According to PET-MAD-S 1.6 (machine-learned potential), NbSi3C4 (space group R3m) (remark: without LO-TO splitting) has a top zone-centre optical mode of 854 1/cm.